Calculated properties

Within Boltzmann equation in the hybrid HSE06, monoclinic BeB2O4 (Pc) (temperature: 300) is found to have a Tr(κ_ph)/3 at 300 K at the HSE06 level of 133.4 W m-1 K-1, a phonon thermal conductivity κ_ph in the direction where it is lowest, from the Boltzmann equation with HSE06 at 300 K of 115.99 W m-1 K-1, a ratio of maximum to minimum directional lattice thermal conductivity at 300 K from the Boltzmann transport equation with HSE06 of 1.34, an average phonon broadening relative to mode frequency at 300 K from the BTE with the HSE06 hybrid functional of 0.21 % and a relative weight of the Wigner coherence term in κ_lat at 300 K (BTE with the HSE06 hybrid functional) of 0.15 %.
Be2GeSiN4 (I-4) (temperature: 300) was studied in Boltzmann equation in the hybrid HSE06, where its Tr(κ_ph)/3 at 300 K at the HSE06 level equals 100.7 W m-1 K-1, its phonon thermal conductivity κ_ph in the direction where it is lowest, from the Boltzmann equation with HSE06 at 300 K equals 94.39 W m-1 K-1, its ratio of maximum to minimum directional lattice thermal conductivity at 300 K from the Boltzmann transport equation with HSE06 equals 1.20, its average phonon broadening relative to mode frequency at 300 K from the BTE with the HSE06 hybrid functional equals 0.18 % and its relative weight of the Wigner coherence term in κ_lat at 300 K (BTE with the HSE06 hybrid functional) equals 0.08 %.